First-principles data

- Te₆TiZr (Pm): DFT (LDA) (remark: doubtful: it includes the strain energy of another functional's geometry) formation energy -0.62 eV per atom
- Cu₂S₄SiSr (I4̄2m): r2SCAN+D3(BJ)-ATM formation energy -1.10 eV per atom